1. the reaction Ru(C6H6)(chd)* → Ru(cyclo[CCHCHCHCHCH])(chd)* + H* on Ru(10-15) precovered with 5.9 O per nm², 1.69 nm² cell, chd: 1,3-cyclohexadiene: harmonic transition-state theory on rev-vdW-DF2 (remark: this method missed its lab check on clean surfaces' barriers; the layer rearranges into a higher form than its reference, and a lower one may exist; an adsorbate's ring lies on the surface, and has nearly left its metal; the search may have missed a lower arrangement of the layer; may be too fast, as any rise to the separated fragments isn't counted) base-10 logarithm of the forward reaction rate constant in s⁻¹ at 200 °C 8.6, base-10 logarithm of the forward reaction rate constant in s⁻¹ at 300 °C 9.4, base-10 logarithm of the forward reaction rate constant in s⁻¹ at 400 °C 10.0
2. the reaction Ir(CH2CHCH2)* → Ir(CH2CHCH)* + H* on Ir(100): harmonic transition-state theory on RPBE//rev-vdW-DF2 base-10 logarithm of the forward reaction rate constant in s⁻¹ at 200 °C 10.5, base-10 logarithm of the forward reaction rate constant in s⁻¹ at 300 °C 10.9, base-10 logarithm of the forward reaction rate constant in s⁻¹ at 400 °C 11.3, log10 of the reverse rate constant in s⁻¹ at 300 °C, per site at unit coverages 7.9
3. CH3C(CH)OH* → CH3C(CH)O* + H* on the Al-terminated NiAl(100) surface: harmonic transition-state theory on optB88-vdW//rev-vdW-DF2 (remark: the same calculation in rev-vdW-DF2 missed its lab check on barriers) base-10 logarithm of the forward reaction rate constant in s⁻¹ at 200 °C 11.8, base-10 logarithm of the forward reaction rate constant in s⁻¹ at 300 °C 11.9, base-10 logarithm of the forward reaction rate constant in s⁻¹ at 400 °C 12.0, log10 of the reverse rate constant in s⁻¹ at 300 °C, per site at unit coverages -3.9
4. reaction ScBr3* + SiH3* → ScBr2* + SiH3Br* on Sc/Si-terminated ScSi(010) (axes c < a < b): harmonic transition-state theory on optB88-vdW//rev-vdW-DF2 (remark: the same calculation in rev-vdW-DF2 missed its lab check on barriers; no saddle, and the path may rise further) log10 k_fwd (s⁻¹ per site, unit coverages) at 200 °C -9.8, log10 k_fwd (s⁻¹ per site, unit coverages) at 300 °C -6.1, log10 k_fwd (s⁻¹ per site, unit coverages) at 400 °C -3.4, log10 of the reverse rate constant in s⁻¹ at 300 °C, per site at unit coverages 9.7
5. reaction Rh(C2H4)2(Cp)* + H* → Rh(C2H4)2* + CpH* on Rh(100): harmonic transition-state theory on rev-vdW-DF2 (remark: this method missed its lab check on barriers; an adsorbate's ring lies on the surface, and has nearly left its metal; the path may rise further; the barrier may be far too high, as the path may not begin at the reactant's lowest pose; only an estimate, as no saddle converged) log10 k_fwd (s⁻¹ per site, unit coverages) at 200 °C 2.2, log10 k_fwd (s⁻¹ per site, unit coverages) at 300 °C 4.0, log10 k_fwd (s⁻¹ per site, unit coverages) at 400 °C 5.3
6. the reaction MoH2Cp2* → MoH2(cyclo[CCHCHCHCH])(Cp)* + H* on Mo(110): harmonic transition-state theory on optB88-vdW//rev-vdW-DF2 (remark: the same calculation in rev-vdW-DF2 missed its lab check on barriers; an adsorbate's ring lies on the surface, and has nearly left its metal; it probably has a faster way to split) base-10 logarithm of the forward reaction rate constant in s⁻¹ at 200 °C 3.8, base-10 logarithm of the forward reaction rate constant in s⁻¹ at 300 °C 5.4, base-10 logarithm of the forward reaction rate constant in s⁻¹ at 400 °C 6.6, log10 of the reverse rate constant in s⁻¹ at 300 °C, per site at unit coverages -1.8
7. reaction SiH3Cl* → SiH2Cl* + H* on Si-terminated IrSi(011) (axes b < a < c) precovered with 8.9 Cl per nm², 1.57 nm² cell: harmonic transition-state theory on RPBE//rev-vdW-DF2 (remark: the saddle has no imaginary mode on a rigid slab; DFT didn't follow the whole path; the reactant is unbound in this method, so this means little) base-10 logarithm of the forward reaction rate constant in s⁻¹ at 200 °C -4.8, base-10 logarithm of the forward reaction rate constant in s⁻¹ at 300 °C -2.1, base-10 logarithm of the forward reaction rate constant in s⁻¹ at 400 °C -0.2
8. the reaction HfCp2Cl2* + H* → HfCpCl2* + CpH* on Hf/N-terminated HfN(100): harmonic transition-state theory on rev-vdW-DF2 (remark: this method missed its lab check on barriers; a lower minimum lies just before the saddle; only an estimate, as no saddle converged) log10 k_fwd (s⁻¹ per site, unit coverages) at 200 °C 2.2, log10 k_fwd (s⁻¹ per site, unit coverages) at 300 °C 3.9, log10 k_fwd (s⁻¹ per site, unit coverages) at 400 °C 5.1